Calculated properties

compound  case  functional  remark  result
oxygen interstitial (O_i) in low-density amorphous InGaZnO4, density 5.24 g/cc  at a site where it rests at charge 0 as a peroxide ion, with O bonded to Ga at 1.99 Å, In at 2.21 Å, and O bonded to Zn at 2.07 Å, In at 2.25 Å, Zn at 2.29 Å  HSE06 (relaxed in HSE06)  a learned potential made the glass; not checked against measurements, and a related check on crystals missed; one site in one model; includes a lasting rearrangement of the glass; a lower form of another sort isn't counted  effective electron correlation energy (U) -1.55 eV
oxygen vacancy near the a-SiO2/a-InGaZnO4 interface  4.2 Å into the amorphous InGaZnO4 from interface 1, at a site bonded to 1 Ga + 2 In  TASK  one site in one model; a nearby site is lower; a lower state of another sort isn't counted; not converged with the cell's size; a lower structure may be missing; the same calculation in HSE06 missed its lab check  effective correlation energy U (negative for negative-U behavior), charge state +1 -0.72 eV
interstitial O near the a-HfO2/a-In3GaZn2O8 interface  5.8 Å into the amorphous In3GaZn2O8 from interface 2, bonded to 1 O at charge +2, bonded to 1 Ga + 2 In + 1 Zn at charge -2  TASK  one site in one model; the defect moves or rebonds away from this site; not converged with the cell's size; the same calculation in HSE06 missed its lab check  effective correlation energy U (negative for negative-U behavior), charge state 0 1.36 eV; effective correlation energy U (negative for negative-U behavior), charge state -1 -0.30 eV
Si dangling bond backed by two O and one Si near the SiO2/Si(111) interface  1.4 Å into the amorphous SiO2 from interface 1  TASK  one site in one model; the same calculation in HSE06 missed its lab check  effective correlation energy U (negative for negative-U behavior), charge state 0 1.23 eV
N on O's site in amorphous In-Ga-Zn oxide (In:Ga:Zn = 2:2:1)  at an O site originally bonded to Ga at 1.93 Å, In at 2.09 Å, Zn at 2.15 Å, In at 2.15 Å  HISS  a learned potential made the glass; not checked against measurements, and a related check on crystals missed; a single hole may be bound too weakly; one site in one model  effective electron correlation energy (U) 0.18 eV
C dangling bond back-bonded to three Si atoms near the SiO2/4H-SiC(11-20) interface  0.9 Å into the 4H-SiC from interface 1  HSE06 hybrid DFT  one site in one model; this method failed its lab check  effective correlation energy U (negative for negative-U behavior), charge state 0 2.02 eV
N_O defect in a-In-Ga-Zn-O with a cation ratio of In:Ga:Zn = 1:2:1  at an O site originally bonded to Ga at 1.84 Å, Zn at 1.92 Å, In at 2.10 Å  DD-PBE0  a learned potential made the glass; not checked against measurements, and a related check on crystals missed; a single hole may be bound too weakly; one site in one model; includes a lasting rearrangement of the glass  effective electron correlation energy (U) 1.16 eV
interstitial H near the a-HfO2/a-InGa3Zn2O8 interface  0.2 Å into the amorphous InGa3Zn2O8 from interface 1, bonded to 1 O at charge +1, bonded to 1 Hf + 1 Zn at charge -1  HSE06 hybrid DFT  one site in one model; this method missed its lab check  effective correlation energy U (negative for negative-U behavior), charge state 0 -3.74 eV
nitrogen vacancy near the interface of silicon (001) with Si3N4  2.4 Å into the amorphous Si3N4 from interface 1, at a site bonded to 3 Si  HSE06 hybrid DFT  one site in one model; includes a wider rearrangement of the stack; not converged with the cell's size; this method missed its lab check  effective correlation energy U (negative for negative-U behavior), charge state 0 -1.39 eV
substitutional nitrogen impurity (N_O) in an amorphous oxide of Ga and Zn in the atomic ratio 1:1  at an O site originally bonded to Ga at 1.83 Å, Ga at 1.88 Å, Zn at 1.99 Å  r2SCAN meta-GGA  a learned potential made the glass; not checked against measurements, and a related check on crystals missed; a single hole may be bound too weakly; one site in one model  effective electron correlation energy (U) 0.49 eV
interstitial H atom close to the interface between Al2O3 and 4H-SiC(0001)  4.8 Å into the 4H-SiC from interface 2, the C face, (000-1), of 4H-SiC against Al2O3, bonded to 1 C + 1 Si at charge +1, bonded to 3 Si at charge -1  r2SCAN meta-GGA  one site in one model; the same calculation in HSE06 missed its lab check  effective correlation energy U (negative for negative-U behavior), charge state 0 -1.11 eV
an interstitial O2 molecule in amorphous In-Ga oxide (In:Ga = 3:1)  at a site beside a void where it rests at charge 0 as a triplet O2 molecule, with O bonded to no metal, and O bonded to no metal  DD-PBE0  a learned potential made the glass; not checked against measurements, and a related check on crystals missed; one site in one model  effective electron correlation energy (U) -0.26 eV
interface-adjacent O vacancy for o-Hf0.5Zr0.5O2(100) on a-SiO2  5.9 Å into the orthorhombic Hf0.5Zr0.5O2 from interface 1, at a site bonded to 1 Hf + 2 Zr  r2SCAN meta-GGA  one site in one model; the same calculation in HSE06 missed its lab check  effective correlation energy U (negative for negative-U behavior), charge state +1 0.51 eV; effective correlation energy U (negative for negative-U behavior), charge state 0 0.87 eV; effective correlation energy U (negative for negative-U behavior), charge state -1 0.13 eV
N_O defect in a-In-Ga-Zn-O with a cation ratio of In:Ga:Zn = 1:1:2  at an O site originally bonded to Zn at 1.98 Å, In at 2.11 Å, Zn at 2.13 Å, In at 2.21 Å  HSE06 hybrid DFT  a learned potential made the glass; not checked against measurements, and a related check on crystals missed; a single hole may be bound too weakly; one site in one model  effective electron correlation energy (U) -0.36 eV
interstitial H near the a-HfO2/a-InGaZnO4 interface  5.4 Å into the amorphous InGaZnO4 from interface 2, bonded to 1 O at charge +1, bonded to 1 O at charge -1  TASK  one site in one model; the H stays a proton, with its electrons on the stack's own atoms; its depth differs with its charge; the same calculation in HSE06 missed its lab check  effective correlation energy U (negative for negative-U behavior), charge state 0 -2.61 eV
interstitial O2 in amorphous InGaZnO_x (In:Ga:Zn = 5:1:6)  at a site beside a void where it rests at charge 0 as a triplet O2 molecule, with O bonded to no metal, and O bonded to no metal  HSE06 (relaxed in HSE06)  a learned potential made the glass; not checked against measurements, and a related check on crystals missed; one site in one model  effective electron correlation energy (U) 0.93 eV